When an O vacancy in a stack of amorphous Al2O3 between TaN(001) electrodes with 4.8 more O per nm² (5.9 Å from the electrode's outer plane at interface 1, in the amorphous Al2O3, at a site bonded to 3 Al, 8.0×10¹³ per cm²) is calculated with r2SCAN (remark: one site in one model; includes a wider rearrangement of the stack; not checked against measurements), the formation energy with E$_F$ at the electrode Fermi level, relative to O$_2$ molecules is 6.79 eV, the energy cost of moving oxygen from this site to an interstitial site deep in the electrode (negative when favourable) is 5.80 eV and the E(O moved to nearer interface) − E(O at this site) is 3.90 eV.
We ran HSE06 on a H$_{i}$ center in θ-Al$_2$O$_3$ in C2/m (charge 0, spin 1/2, about Cs symmetry, nucleus: O with 1 H at 1.52 Å and 3 Al at 1.78 to 1.92 Å, 1.52 Å from the atom with the most spin) (remark: this charge is never the stable one) and found that its ¹⁷O HFC principal value A$_{ii}$ (lowest in magnitude) is -105 MHz, its intermediate-magnitude principal value of the ¹⁷O hyperfine tensor is -105 MHz, its ¹⁷O A-tensor eigenvalue of largest magnitude is -200 MHz and its core spin-polarisation contribution to A$_{iso}$(¹⁷O) is 25.0 MHz.
We ran LAK on r2SCAN geometries on an O atom (bonded to 2 Ga and 1 Zn at 1.86 to 1.96 Å) in a-InGaZnO$_4$ at a low density of 5.53 g/cm³ (non-defective cell, melt-quench realization 4) (remark: such values missed their lab check; a learned potential made the glass) and found that its ¹⁷O C_Q is 5.35 MHz.
When gas-phase WF homolysis to W and F is calculated with B2GP-PLYP-D3(BJ)//ωB97X-D3(BJ) (remark: not checked against measurements; a ground state's spin is unsure), the BDE(0 K) is 5.47 eV.
We ran HSE06 on a Rh$_{B}$ center in h-BN and found that its emission FWHM at room temperature for hole capture in charge state -1 is 0.60 eV.
We ran rev-vdW-DF2//r2SCAN+rVV10 on the etch step (*Si)3Si• + SF6(g) → (*Si)3SiF + SF5(g) (the dangling bond taking F from SF6) on hydrogen-terminated silicon (111) with one Si-H bond per top-layer atom (cell area 1.15 nm²) (remark: r2SCAN+rVV10 missed its lab check on barriers; semilocal DFT tends to lower or remove radicals' barriers) and found that its E(TS) − E(adsorbed reactants) is 0.01 eV, its barrier height relative to the separated reactants is -0.17 eV, its energy barrier for the back reaction from the adsorbed product complex is 1.77 eV and its overall energy barrier (largest increase from any state to a subsequent one, including desorption) is 0.28 eV.
We ran rev-vdW-DF2//r2SCAN+rVV10 on the removal of one surface atom as AlI(g) on I-covered Al(111) at a coverage of 10.9 I atoms/nm², starting from the clean surface (0.83 nm² supercell) (remark: not checked against measurements; a rebuilt layer, which a real surface needn't reach; an upper bound) and found that its energy required for removal at the least strongly held site found, any ligands being taken from the surface is 1.34 eV.
We ran r2SCAN on an O atom (bonded to 3 In and 1 Zn; 3.06 Å from the defect) at an O vacancy (charge 0; the missing O was bonded to 2 In and 1 Zn; nearest metals In at 1.7 Å, Zn at 2.0 Å, In at 2.2 Å, In at 3.1 Å and Zn at 3.8 Å) in amorphous In-Zn oxide (In:Zn = 1:1) (remark: such values missed their lab check; a learned potential made the glass) and found that its ¹⁷O C_Q is 1.89 MHz and its electric field gradient asymmetry parameter is 0.17.
When Si(SiH$_3$)(SnH$_3$)(OH)-H + OH⁻ (aqueous Si-H cleavage, SiGeSn cluster model) (associative attack at 1 molar etchant, with 3 more water molecules included explicitly) is calculated with ωB97M-V/C-PCM//B3LYP-D4 (remark: this method missed its lab check; in ωB97M-V/SMD it lies below a neighboring minimum, so is no barrier from that side), the relative Gibbs energy of the third transition state (hydrogen transfer, 25 °C, separated reactants = 0) is 13.5 kJ/mol.
When off-center Cl on Ta's site in TaSi$_2$ in P6$_2$22 is calculated with RPBE + defect scattering theory (remark: not checked against measurements), the direction-averaged residual resistivity per atomic percent in the dilute limit is 65.1 μΩ cm per at.%.
When tricarbonyl(trimethylenemethane)ruthenium adsorbed on a full inhibitor layer of bis(dimethylamino)dimethylsilane (bound by SiMe2(NMe2)2 + H* → SiC4H12N* + C2H7N; 1.7 per nm²) on amorphous HfO2 with 6.7 OH per nm² (1.19 nm² cell) is calculated with r2SCAN+rVV10 (remark: not checked against measurements; one patch of a glass that a learned potential made), the molecular adsorption energy, E(surface + molecule) − E(surface) − E(molecule) is -0.54 eV.
When Ge(GeH$_3$)$_2$(OH)-H oxidation at the Ge-H bond (Ge cluster model, oxidant: H$_2$O$_2$, solvent: water) (etchant conc. 1 M, single-step oxidation, 3 added explicit H₂O) is calculated with ωB97M-V/SMD//B3LYP-D4 (remark: this method missed its lab check; B3LYP-D4 and ωB97M-V disagree, so the saddle may be misplaced; probably too high, as this functional overestimates saddles with a long O-O bond; ωB97M-V's barriers for Ge and SiGe are far above those from measured etch rates), the largest free energy barrier at 25 °C measured from the reactants or any preceding minimum is 153.7 kJ/mol, the per-bond log10 TST rate (rate in s⁻¹) for 1 M etchant at T = 25 °C is -14.1 and the log_10 of the per-bond second-order Eyring rate constant (M⁻¹ s⁻¹) at 25 °C in the dilute limit is -14.1.
We ran r2SCAN on r2SCAN+rVV10 geometries on one N2 molecule in amorphous SiBCN (hydrogen content 8 at.%, cell composition Si$_{28}$B$_{24}$N$_{54}$C$_8$H$_{10}$) (lowest-energy site in one cell, centered 3.14 Å from the nearest atom of the pristine glass, shortest contact N–H 2.78 Å) (remark: not checked against measurements; the glass is a bond-switching model; for the intact gas, which may also react with the glass) and found that its insertion energy (from the gas phase, negative when bound) is -0.12 eV.
When a C$_{W}$ center in 2H-WSe$_2$ is calculated with HSE06 (remark: a charge may not be stable), the upper limit of the stable charge-state range is 1 e and the lowest value of q among the stable charge states is -2 e.
When the reaction Zn* + pyridine(g) → Zn(py)* (py = pyridine) at a top Zn atom (originally bonded to 5 F) on (110) ZnF$_2$ (1.65 nm² supercell) is calculated with rev-vdW-DF2//r2SCAN+rVV10 (remark: not checked against measurements), the reaction energy ΔE for taking up the ligand is -1.55 eV.
When SiI2OH adsorbed on Si-terminated tetragonal MoSi2(112) is calculated with optB88-vdW//rev-vdW-DF2 (remark: the same calculation in rev-vdW-DF2 missed its lab check; some starts fell apart, so it may be short-lived), the formation energy ΔE$_f$ with respect to gaseous H$_2$O, SiH$_4$, HI and H$_2$ is -3.65 eV.